## gaseous ZnH(vinyl), name: hydrido(vinyl)zinc
ωB97M-V without VV10//ωB97X-D3(BJ) results
dipole moment μ: 0.39 D